Calculations on the (100) surface of MoSi2O6 (C2/c) (ending in O over Mo, from the bulk band edges) with r2SCAN+U yield an EA of 4.4 eV. With DFT-HSE06, we obtain for a Cs3NaPt2(CN)8·3H2O(11-1) slab (C2/c) (H termination above N2H, from the bulk band edges) an EA of 3.6 eV. With DFT-HSE06, we obtain for a K4W2OCl10(114) slab (I4/mmm) (OCl2 (out of OCl4) termination above Cl, from the bulk band edges) an EA of 3.9 eV. Calculations on a Ca2Fe7O11(001) slab (C2/m) (a half layer of O termination above Fe and O, from the bulk band edges) with DFT-HSE06 yield an EA of 3.5 eV. Calculations on a BaSrSeS(10-11) slab (R3m) (a half layer of Ba termination above Se, from the bulk band edges) with DFT-HSE06 yield an EA of 1.4 eV. With r2SCAN+U, we obtain for an AgZnNiF6(011) slab (C2/c) (F termination above 2 F, from the bulk band edges) an EA of 7.1 eV. Calculations on a C16H36Ag2N4O5(001) slab (C2) (H termination above H, CH, CH (out of CH2) and H, from the bulk band edges) with DFT-HSE06 yield an EA of -0.1 eV. With DFT-r2SCAN, we obtain for the (10-10) surface of Rb2PtC2 (P-3m1) (ending in Rb over PtC2, from the bulk band edges) (remark: The ionisation energy lies outside the usual range, so it may be wrong) an EA of 0.5 eV. Calculations on a Cu2Al2Se3S(001) slab (C2) (Se termination above Al, from the bulk band edges) with DFT-r2SCAN yield an EA of 3.8 eV. With DFT-r2SCAN, we obtain for a CsSO3F(100) slab (P21/c) (F termination above O, from the bulk band edges) an EA of 1.0 eV. Calculations on a Mg2NiO3(103) slab (Immm) (Mg2NiO3 termination above Mg2NiO3, from the bulk band edges) with DFT-HSE06 yield an EA of 0.3 eV. Calculations on a monoclinic wolframite-type CuWO4(011) slab (P2/c) (O termination above Cu, from the bulk band edges) with DFT-r2SCAN yield an EA of 5.3 eV.